1. SnZn₂GeO₆ [R3, No. 146], +2% biaxial strain in the (0001) plane, other dimensions held: rigid-ion Morse (force field) total energy per atom referenced to zero strain 11.38 meV/atom, mean biaxial stress (tension positive) 8.321 GPa
2. ZrCuPb2 [P4/nmm], +3.6% biaxial strain in the (001) plane, other dimensions held: PBEsol (remark: doubtful) total energy per atom referenced to zero strain 30.47 meV/atom
3. CoNi2Si6 [I4/mmm], +1% biaxial strain in the (110) plane, other dimensions held: GFN1-xTB (tight binding) (remark: doubtful: it relaxed to a cell whose proportions differ from the given one's by over 8%) total energy per atom referenced to zero strain 1.959 meV/atom, mean biaxial stress (tension positive) 2.039 GPa
4. YGe₂NbO₈ [I4̄, No. 82], +1% uniaxial strain along [100]: PBEsol total energy per atom referenced to zero strain 0.790 meV/atom, axial stress under uniaxial loading (tensile positive) 2.642 GPa
5. Fe4PtNi5 [P2/m], -4.5% biaxial strain in the (100) plane, other dimensions held: EAM (force field) total energy per atom referenced to zero strain 64.84 meV/atom, mean biaxial stress (tension positive) -23.09 GPa
6. ZrHf₃N₄ [C2/m, No. 12], +2% uniaxial strain along [001], other dimensions held: PBEsol (remark: doubtful) total energy per atom referenced to zero strain 6.589 meV/atom
7. Sc2GaN3 [I4/mmm], -1.2% uniaxial strain along [001]: PET-OMat-S (machine-learned potential) total energy per atom referenced to zero strain 1.276 meV/atom, axial stress under uniaxial loading (tensile positive) -3.114 GPa
8. wurtzite zinc monoxide [P6₃mc, No. 186], +1.8% shear strain between [0001] and [11-20]: rigid-ion Morse (force field) total energy per atom referenced to zero strain 0.508 meV/atom, shear stress σ_s 0.787 GPa
9. ScLaB₂O₆ [R3̄, No. 148], +1.5% uniaxial strain along [11-20]: SCAN total energy per atom referenced to zero strain 1.268 meV/atom, axial stress under uniaxial loading (tensile positive) 2.494 GPa
10. RhMnGe [P6̄2m, No. 189], -3% uniaxial strain along [1-100], other dimensions held: PBEsol (remark: doubtful) total energy per atom referenced to zero strain 11.27 meV/atom
11. CdZnAsI [R3m], -3% biaxial strain in the (0001) plane, other dimensions held: PBEsol total energy per atom referenced to zero strain 21.21 meV/atom, mean biaxial stress (tension positive) -3.825 GPa
12. Co₅Ir [C2/m, No. 12], +1% uniaxial strain along [100]: SevenNet-0 (machine-learned potential) total energy per atom referenced to zero strain 0.802 meV/atom, axial stress under uniaxial loading (tensile positive) 2.190 GPa
13. Zn₂CdMgS₄ [P3m1, No. 156], -2% biaxial strain in the (0001) plane: r2SCAN total energy per atom referenced to zero strain 6.712 meV/atom, mean biaxial stress (tension positive) -2.531 GPa
14. wurtzite ZnSe [P63mc], -1% biaxial strain in the (0001) plane: Stillinger-Weber (force field) total energy per atom referenced to zero strain 1.561 meV/atom, mean biaxial stress (tension positive) -1.102 GPa
15. CuInO [P2/c, No. 13], +4.5% uniaxial strain along [100], other dimensions held: MACE-MPA-0 (machine-learned potential) (remark: doubtful: it relaxed to a cell whose proportions differ from the given one's by over 8%) total energy per atom referenced to zero strain 5.277 meV/atom, axial stress under uniaxial loading (tensile positive) 1.926 GPa
16. AuLiS [Fddd, No. 70], +2% biaxial strain in the (100) plane: PET-OMat-S+D3(BJ) (machine-learned potential) total energy per atom referenced to zero strain 3.660 meV/atom, mean biaxial stress (tension positive) 1.369 GPa